Calculated properties

cubic GaAs in F-43m, Ga vacancy at the As core of the vacancy-type Frank partial dislocation, (111) stacking fault bounded by a 1/3⟨111⟩ partial running along ⟨110⟩, minimum-energy core found, linear defect density 1 per 16.0 Å
functional: HSE06 on r²SCAN geometries
remark: not checked against measurements; includes the potential of a charged line, which depends on the cell
charge transition level ε(0/-1) at the dislocation core, relative to the bulk VBM: 0.52 eV
charge transition level ε(-1/-3) at the dislocation core, relative to the bulk VBM: 1.13 eV

a single Ti adatom on Cu(100) under 3% of biaxial tension
functional: transition-state theory on PBEsol with r²SCAN+rVV10's prefactor
remark: not checked against measurements; the prefactor is assumed, and may be tenfold off
k_ex per path, adatom ↔ surface atom (T = 25 °C): 690000 s⁻¹
k_ex per path, adatom ↔ surface atom (T = 100 °C): 1.5e+07 s⁻¹
k_ex per path, adatom ↔ surface atom (T = 250 °C): 5.2e+08 s⁻¹
k_ex per path, adatom ↔ surface atom (T = 400 °C): 3.7e+09 s⁻¹

orthorhombic RhSi in Pnma, Cr_Rh
functional: DFT-r2SCAN
Bader charge on Cr: 0.77 e
Cr magnetic moment: 2.70 μB
defect relaxation volume: 0.9 Å3
minimum Cr-Si distance: 2.46 angstrom
minimum Cr-Rh distance: 2.78 angstrom

hydroxylated monoclinic HfO2(-111) slab carrying 2.3 terminal OH groups, 2.3 bridging OH groups and 2.3 H2O molecules per square nanometer of surface, C atom (in C8H24N4Ta; bonded to 3 H and N; one of 8 alike) of the adsorbed product of the step O-H* + Ta(NMe2)5 → O-Ta(NMe2)4* + HNMe2, coverage 0.76 × 10¹⁴ cm⁻²
functional: PBEsol ΔSCF on r²SCAN+rVV10 geometries
remark: not checked against measurements; the product may have lower forms
ΔE_B(C 1s) relative to C bonded to 3 H and N in the free Ta(NMe2)5 molecule: -0.68 eV

Au/Pd(111) (single adatom, B step, triangular microfacet)
functional: r²SCAN+rVV10
remark: this method missed its lab check on barriers; the slab's magnetism may be an artefact
activation energy for adatom hopping on the upper terrace: 0.118 eV
ledge diffusion barrier, hopping at the foot of the step: 0.501 eV
E_hop for descent over the step (from the upper edge): 0.509 eV
ΔE_ES for the hopping mechanism, E_TS(descent) − E_TS(terrace): 0.382 eV
descent saddle-point energy for the exchange mechanism, relative to the upper-edge adsorption site: 0.355 eV
ES barrier for descent by exchange, E_saddle(step) − E_saddle(terrace): 0.229 eV

yttrium and niobium co-doped HfO2, monoclinic P21/c polymorph, 6.25% and 6.25% of cation sites respectively, +2% biaxial strain relative to the polar phase's (001) plane, lowest-energy orientation for this phase, one Hf28Y2Nb2O64 SQS cell
functional: r²SCAN+rVV10
average in-plane stress (positive = tensile, negative = compressive): -0.2 GPa

Si/Ti-terminated Ti5Si3(0001) with adsorbed cyclo-CH(SiCl3)CHCHCHCH
functional: RPBE//rev-vdW-DF2
remark: the same calculation in rev-vdW-DF2 missed its lab check; the program warned about an electronic state
ΔE_ads (negative for stable adsorption): -0.54 eV
formation energy ΔE_f with respect to gaseous HCl, SiH4, CH4 and H2: 3.98 eV

zinc-blende ZnTe, H_i, charge -1, C2v symmetry, local vibrational mode: the highest of 4, an asymmetric Zn-H-Zn stretch
functional: HSE06 at r²SCAN's lattice
vibrational wavenumber in the harmonic approximation using a cell with 64 sites and a single k point: 1365 1/cm

a regular As-As bond with added 2 F near the interface of Al2O3 on As-terminated In0.5Ga0.5As(001), 1.2 Å into the In0.5Ga0.5As from interface 2, the lower As-terminated (001) face of In0.5Ga0.5As against Al2O3
functional: HISS
remark: one site in one model; shallow levels aren't counted; the passivant doesn't stay bonded at the defect; includes a wider rearrangement of the stack
most stable defect charge state with the Fermi energy at the valence-band maximum of In0.5Ga0.5As: 0.00 e
favored charge state under n-type-limit conditions, E_F = E_C of In0.5Ga0.5As: -2 e

wurtzite GaN in P63mc, Mn on Ga's site next to a vacancy of N, charge 0, spin 5/2, about Cs symmetry, nucleus: Mn with 3 N at 2.06 Å, part of the defect and with the most spin
functional: DFT-HSE06
remark: transition-metal guests' couplings missed their lab check; the orbital term is left out, and may be large
lowest-magnitude ⁵⁵Mn principal HFCC A_ii: -79.2 MHz
⁵⁵Mn principal HFCC A_ii (intermediate in magnitude): -79.4 MHz
A(⁵⁵Mn) principal value of largest magnitude: -93.3 MHz
⁵⁵Mn A_iso (core-polarisation contribution): -222 MHz

(001) BaTiO3/BaSnO3 perovskite SL, 1/1 cation-layer stacking, stress-free
functional: DFT (LDA)
remark: not checked against measurements
total energy relative to the perovskite end members (0.5 BaTiO3 + 0.5 BaSnO3): 7.2 meV per formula unit

near-interface N_O plus F in an a-HfO2/a-In2O3 stack, 2.3 Å from interface 1 on the amorphous In2O3 side
functional: DFT-HSE06
remark: one site in one model; includes a wider rearrangement of the stack; an unsure charge correction; this method missed its lab check
E(+6/+4) − E_V, with E_V of amorphous In2O3: 1.03 eV

dissociation of adsorbed CH3CO into CH3C* and O* on Al-terminated NiAl(100)
functional: rev-vdW-DF2
remark: this method missed its lab check
energy barrier for the surface reaction from the adsorbed initial state: 0.37 eV

indium gallium oxide (amorphous, 2 In per 1 Ga), O atom (bonded to 2 In and 1 Ga; 3.96 Å from the defect) at an O vacancy (charge 0; the missing O was bonded to 2 In and 1 Ga; nearest metals In at 1.7 Å, In at 1.9 Å, Ga at 2.0 Å, In at 3.6 Å and In at 3.8 Å)
functional: HSE06 on r²SCAN geometries
remark: such values missed their lab check; a learned potential made the glass
oxygen-17 quadrupolar coupling C_Q: 5.29 MHz

gas-phase ligand-exchange reaction HfF4 + SiCl4 → HfClF3 + SiCl3F
functional: ωB97X-D3(BJ)
relative entropy of the transition state with respect to the separated reactants at 298 K and 1 bar, singlet pathway: -165.3 J/(mol K)
zero-point contribution to the transition-state enthalpy relative to the separated reactants, singlet path: 3.8 kJ mol⁻¹

gaseous InMe(NH2), name: amido(methyl)indium
functional: binary-encounter-Bethe (BEB) theory on G0W0 levels//ωB97X-D3(BJ)
remark: not checked against measurements
incident electron energy at maximum ionization cross section: 72 eV

tetragonal TaAs in I41md, freestanding 2.93 nm (001) film, asymmetric slab of 20 atomic layers, Ta-terminated top surface
functional: DFT-r2SCAN
remark: not checked against measurements; magnetic here, unlike the bulk, perhaps spuriously
energy per atom relative to the bulk crystal at 0 K: 0.163 eV/atom
excess energy normalized by the nominal surface area at 0 K: 2.21 J m⁻²

gas-phase dissociative ionization e⁻ + InF3(SMe2) → InF3⁺ + Me2S + 2 e⁻
functional: CCSD(T)//ωB97X-D3(BJ)
remark: not checked against measurements
0 K thermochemical limit for the reaction: 14.54 eV

short-circuited Mo(110)/Pca2_1-Hf0.5Zr0.5O2(001)/Mo(110) heterostructure, 8 cation planes thick, ordered alloy, bcc Mo strained to fit the film, single domain, polarization counted from cubic fluorite, with Si in place of all the outermost cations at its top interface, at the top electrode
functional: LDA on r²SCAN+rVV10 geometries
remark: the same calculation in r2SCAN+rVV10 missed its lab check; an interface reacted; includes any change in the interface's bonding
electron barrier change ΔΦ_n upon polarization switching (away from the electrode minus toward it): 0.72 eV

reaction Ti(CH3CH(CH3)O)* → Ti* + CH3CH(CH3)O* on Si/Ti-terminated C54-TiSi2(131) (axes a < b < c)
functional: harmonic transition-state theory on optB88-vdW//rev-vdW-DF2
remark: the same calculation in rev-vdW-DF2 missed its lab check on barriers
200 °C forward rate constant, log10(k/s⁻¹): 5.8
300 °C forward rate constant, log10(k/s⁻¹): 7.1
400 °C forward rate constant, log10(k/s⁻¹): 7.9
log10 of the backward rate constant in site⁻¹ s⁻¹ at 300 °C and unit coverages: 12.1

an O vacancy near the interface of amorphous La2O3 on amorphous SiO2, 0.5 Å into the amorphous La2O3 from interface 1
functional: HISS
remark: one site in one model; the defect moves or rebonds away from this site; a lower state of another sort isn't counted; a lower structure may be missing; the same calculation in HSE06 missed its lab check
E(+2/+1) − E_V, with E_V of amorphous La2O3: 2.07 eV

rock-salt MgO, (Ti_Mg + H_i) complex, charge -1, spin 1, about C3v symmetry, nucleus: Mg with 1 H at 1.79 Å and 6 O at 2.12 to 2.24 Å, 2.84 Å from the atom with the most spin, mean of 3 alike
functional: DFT-HSE06
remark: the isotropic part lacks core polarization
magnesium-25 hyperfine interaction along the principal axis of weakest coupling: 0.00 MHz
²⁵Mg HFC principal component A_ii (middle in magnitude): 0.05 MHz
principal value of A(²⁵Mg) with the greatest magnitude: -0.88 MHz

cubic Al in Fm-3m, platinum replacing aluminum at the 60-degree (1/2)⟨110⟩ dislocation, Burgers vector b = 1/2⟨110⟩, ξ = ⟨110⟩, glide on (111), linear defect density of 1 per 8.5 Å
functional: DFT-PBEsol
remark: the same calculation in r2SCAN missed its lab check
defect–dislocation interaction energy, with attraction counted as positive: 0.26 eV

Mg_3 on F-terminated TiN(111), F filling every site of the next N layer, lowest-energy isomer identified, without surface reaction
functional: RPBE
remark: the same calculation in r2SCAN+rVV10 missed its lab check; an idealized termination
binding energy per atom relative to isolated adatoms (positive = bound): 0.30 eV
energy required to detach a single atom from the cluster onto the bare surface as an isolated adatom: 0.52 eV
ΔE per atom relative to bulk metal: 1.01 eV
binding energy per atom relative to free atoms (positive = bound): 0.33 eV

gas-phase oxidative addition Rh(MeCp) + Cl2 → Rh(MeCp)Cl2
functional: PBE0-D3(BJ)//ωB97X-D3(BJ)
remark: the same calculation in ωB97M-V missed its lab check on transition metals' reaction enthalpies
molar reaction enthalpy Δ_rH at T = 298 K: -450.5 kJ mol⁻¹

bare (111) surface of cubic bixbyite In2O3, etch step *InCl + HCl(g) → *InCl-Cl + H (on 1 O) (HCl splitting its H-Cl bond; once the site has reacted with 1 HCl), computational cell spanning 1.78 nm² in the surface plane
functional: rev-vdW-DF2//r²SCAN+rVV10
remark: not checked against measurements
adsorption energy of the pre-reaction complex (negative if exothermic): -0.31 eV

reaction Ni(acac)2* → Ni(CH3C(O)CHC(CH2)O)(acac)* + H* on Ni/Si-terminated NiSi(111) precovered with 7.8 Ni per nm², 1.54 nm² cell, acac: acetylacetonate
functional: harmonic transition-state theory on optB88-vdW//rev-vdW-DF2
remark: the same calculation in rev-vdW-DF2 missed its lab check on clean surfaces' barriers; may be too fast, as any rise to the separated fragments isn't counted
200 °C forward rate constant, log10(k/s⁻¹): 2.5
300 °C forward rate constant, log10(k/s⁻¹): 4.3
400 °C forward rate constant, log10(k/s⁻¹): 5.5
log10 of the reactive sticking probability at 300 °C: 0.0

gas-phase ligand-exchange reaction Pt(CH3)Cl(CO)2 + Al(CH3)3 → Pt(CH3)2(CO)2 + Al(CH3)2Cl
functional: transition-state theory with Eckart tunneling on ωB97M-V//ωB97X-D3(BJ)
remark: not checked against measurements; overstated, as the saddle lies below the reactants
log10 of the fraction of collisions leading to reaction at 100 °C (high-pressure limit): -4.0
log10 of the fraction of collisions leading to reaction at 200 °C (high-pressure limit): -4.5
log10 of the fraction of collisions leading to reaction at 300 °C (high-pressure limit): -4.8
log10 of the fraction of collisions leading to reaction at 400 °C (high-pressure limit): -4.9

a shorted capacitor of wurtzite Ga0.67Sc0.33N (0001) between N-ended HfN(111) electrodes, 8 cation planes thick, ordered alloy with zigzag chains of the rarer cation, rock-salt HfN strained to fit the film, abrupt single-domain model, at the interface that the polarization points toward
functional: r²SCAN+rVV10
remark: not checked against measurements; an electrode reconstructed
surface density of contacts between the film's Ga and the electrode's N: 7.0 per nm²
closest Ga(film)···N(electrode) contact: 1.98 angstrom
average Ga–N contact length (Ga in the film, N in the electrode): 1.98 angstrom
surface density of contacts between the film's Sc and the electrode's N: 3.5 per nm²
closest Sc(film)···N(electrode) contact: 2.12 angstrom
average Sc–N contact length (Sc in the film, N in the electrode): 2.12 angstrom

Si2N2O in Cmc21, B on Si's site next to B on Si's site, in its lowest form at each charge
functional: DFT-HSE06
remark: the pair may not be bound; not checked against measurements
hydrostatic strain-induced shift in formation energy for charge state q = -2 at ΔV/V = -1.5%, with E_F at the valence band maximum: -168 meV
hydrostatic strain-induced shift in formation energy for charge state q = -2 at ΔV/V = +1.5%, with E_F at the valence band maximum: 200 meV
formation energy at -2% (001) biaxial strain relative to the unstrained crystal, charge state -2, Fermi level at the valence band maximum: -265 meV
formation energy at +2% (001) biaxial strain relative to the unstrained crystal, charge state -2, Fermi level at the valence band maximum: 490 meV
strain-induced shift in formation energy for charge state q = -2 with E_F at the valence band maximum, uniaxial stress along [100], ε = -1%: -45 meV
strain-induced shift in formation energy for charge state q = -2 with E_F at the valence band maximum, uniaxial stress along [100], ε = +1%: 44 meV

amorphous In-Zn oxide (In:Zn = 1:5), O atom (of a hydroxyl; neighbours Zn at 1.94 Å (which has 4 O), Zn at 1.97 Å (4 O), Zn at 2.40 Å (4 O); H at 1.014 Å; 1.01 Å from the defect) at interstitial H (charge +1; as a hydroxyl; nearest metals Zn at 2.3 Å, Zn at 2.4 Å, Zn at 2.5 Å, Zn at 2.6 Å and Zn at 3.1 Å)
functional: LAK with a full core hole on r²SCAN geometries
remark: such values missed their lab check; a learned potential made the glass
O K-edge XANES onset shift (same atom, with defect minus without): 1.31 eV
E_centroid(with defect) − E_centroid(without defect) for the same atom's O K-edge absorption: 0.92 eV

InGaZnO4 in P2/m, N on O's site next to Si on Ga's site, with its cations ordered, on the O site with 2 Ga + 2 Zn neighbours at a mean 2.03 Å, net spin 0 μB at charge +2 and 1 μB at charge +1, in a metastable form at charge +2
functional: DD-r²SCAN
mass-weighted atomic displacement between the relaxed +2 and +1 charge states: 6.07 amu^½ Å
largest atomic displacement between the +2 and +1 charge states: 0.66 angstrom